Task: estimate the HSE06 result for a V_N-O_N pair in aluminum nitride (charge +1, spin 1/2, about Cs symmetry, nucleus: Al with 3 N at 1.87 to 1.90 Å, 3.1 Å from the atom with the most spin, mean of 2 alike).
Answer: e²qQ/h of ²⁷Al 9.47 MHz, EFG asymmetry parameter η 0.25, Voronoi spin population of the atom 0.143 electrons, s-projected spin magnetization within the atom's PAW sphere 0.016 electrons, PAW-sphere p spin population of the atom 0.028 electrons and integrated d spin density inside the atomic PAW sphere 0.006 electrons

Q: What does HSE06 give for a Hᵢ-C_Al pair in corundum (aluminium oxide) (charge -1, spin 1/2, about C1 symmetry, nucleus: Al with 6 O at 1.77 to 2.04 Å, 2.79 Å from the atom with the most spin) (remark: this charge is never the stable one)?
A: The e²qQ/h of ²⁷Al is -5.77 MHz, the EFG asymmetry parameter η is 0.46, the Voronoi spin population of the atom is 0.009 electrons, the s-projected spin magnetization within the atom's PAW sphere is 0.003 electrons, the PAW-sphere p spin population of the atom is 0.004 electrons and the integrated d spin density inside the atomic PAW sphere is 0.001 electrons.